Simulation summary

With rev-vdW-DF2, we obtain for CHD* on Ir(111) (chd: 1,3-cyclohexadiene) a shortest bond from adsorbate C to surface Ir of 2.15 Å and a longest C-C bond length within the adsorbate of 1.52 Å.